* C12H13ClN2OS (P-1): r2SCAN+rVV10 E_f -0.13 eV per atom
* tetragonal TiAu2Rb2S4 (P4_2/mcm): r2SCAN+rVV10 E_f -1.05 eV per atom